First-principles data

Ni₃PdSi₄ (Amm2), under biaxial strain of -2% in the (100) plane by r²SCAN → volume per atom 12 A^3/atom
Al₂Cu₃Ni (Cmmm) by DFT-LDA → density of states within about 0.2 eV of the Fermi energy 0.355 states/eV per atom
epsilon-InSe (P-6m2), +1.2% biaxial strain in the (0001) plane by rev-vdW-DF2 → volume per atom 30 A^3/atom
Heusler Rh₂MnGe by GGA-PBEsol (remark: without LO-TO splitting) → top zone-centre optical mode 247 1/cm
Zn₂AuBa (R3m) by OFR2 → formation energy per atom -0.4 eV per atom
GaAl4N5 (I-4) by GGA-PBEsol → C44 172.1 GPa, maximum zone-centre vibrational frequency of the computational cell 717.4 1/cm, polycrystalline Poisson's ratio ν (Hill average) 0.255, Vickers hardness HV from an empirical formula 17.48 GPa, polycrystalline longitudinal elastic wave velocity vl 9.553 km/s, shear sound speed (polycrystalline) 5.476 km/s
Al₇Cu (C2/m) by GGA-PBEsol → volume per atom 15 A^3/atom
Zr3S2Se4 (R3), -1% uniaxial strain along [0001] by GFN1-xTB (tight binding) (remark: doubtful: it relaxed to a cell whose proportions differ from the given one's by over 8%) → volume per atom 23 A^3/atom
ZnNiPtMg (I4̄m2) by GGA-PBEsol → volume per atom 14 A^3/atom
ordered Sn₀.₂₅Ge₀.₁₂₅Si₀.₆₂₅ (P3m1) by PET-OMat-S (machine-learned potential) → bulk modulus 64 GPa
ordered Sr₀.₂₅Ca₀.₇₅Ge (Cm), uniaxial strain ∥ [100]: +2% by DFT-LDA → density of states within about 0.2 eV of the Fermi energy 0.426 states/eV per atom
La2CF2 (P-3m1) by HISS+SOC → volume per atom 18 A^3/atom